DFT results

amorphous Ga-Zn-O with Ga:Zn = 2:1, nearest metal to an H on metal at an O vacancy holding one H (charge -1; with two electrons trapped on metals); LAK ΔSCF on r2SCAN geometries (remark: not checked against measurements; a learned potential made the glass; without the cell's charged background, about 0.2 eV higher per unit of positive charge; some sites may ionize in a larger cell; some sites include a lasting rearrangement of the glass); site-averaged Ga 2p CLS (20 Ga sites, site BE minus mean Ga BE in the defect-free film): -0.19 eV; Ga 2p binding energy minus its mean value in the defect-free film (minimum over 20 Ga sites): -0.81 eV; Ga 2p BE shift vs. the defect-free film's Ga mean (highest of 20 sites occupied by Ga): 0.53 eV; average Ga 2p BE shift for the 11 sites with 3 O and 1 H nearest neighbors (vs. the Ga mean in the defect-free film): -0.17 eV; average Ga 2p BE shift for the 9 sites with 4 O and 1 H nearest neighbors (vs. the Ga mean in the defect-free film): -0.21 eV
CuAu-I ordered In0.5Ga0.5As, Hg incorporated on the Ga sublattice (Hg(Ga)), In and Ga in alternate (001) planes (the real alloy is mostly random), charge -1, atom: Ga with 4 As at 2.42 to 2.49 Å, 4.2 Å from the defect; r2SCAN ΔSCF (remark: such values missed their lab check, which had only other elements; one k-point can split like atoms by about 0.3 eV); Ga 2p core-level shift relative to the perfect crystal: -0.28 eV; Ga 2p BE shift due to initial-state effects, relative to the perfect lattice: -0.27 eV; core-hole screening component of the gallium 2p XPS chemical shift vs. the defect-free crystal: -0.01 eV
amorphous In-Ga oxide (In:Ga = 3:1), Ga atom (neighbours O at 1.86, 1.93, 1.94, 1.97 and 2.01 Å; nearest metal Ga at 3.13 Å), defect-free, quenched sample 5; HSE06 ΔSCF on r2SCAN geometries (remark: not checked against measurements; a learned potential made the glass); Ga 2p BE shift vs. mean Ga BE of the defect-free film: -0.36 eV
amorphous In-Ga-Zn-O (In:Ga:Zn = 3:2:1), Ga atom (neighbours O at 1.83, 1.85 and 1.91 Å; H at 1.59 Å; nearest metal Zn at 3.08 Å; 1.59 Å from the defect) at interstitial H (charge -1; as H on metal; nearest metals Ga at 1.6 Å, In at 2.3 Å, Zn at 2.7 Å, In at 2.8 Å and In at 3.3 Å); LAK ΔSCF on r2SCAN geometries (remark: not checked against measurements; a learned potential made the glass; usually not the lowest form at this charge; without the cell's charged background, about 0.2 eV higher per unit of positive charge); Ga 2p BE shift vs. mean Ga BE of the defect-free film: -0.15 eV